According to r2SCAN+rVV10//rev-vdW-DF2, the reaction SiH2I2* → SiH2I* + I* on Si-terminated IrSi(011) (axes b < a < c) precovered with 2.5 CH2CHCH2 per nm² (A = 1.57 nm²) (remark: the same calculation in rev-vdW-DF2 missed its lab check on clean surfaces' barriers; it may split as it lands; the saddle is mainly another motion than the bond's breaking) has an activation energy from the adsorbed reactant of 0.85 eV.
According to RPBE//rev-vdW-DF2, the reaction Ru(cymene)(chd)* → Ru(cyclo[C(C(CH3)2)CHCHC(CH3)CHCH])(chd)* + H* on Ru(0001) precovered with 5.0 O per nm² (1.59 nm² cell, chd: 1,3-cyclohexadiene, cymene: p-cymene) (remark: the reactant is unbound in this method, so this means little) has an activation energy from the adsorbed reactant of 1.68 eV.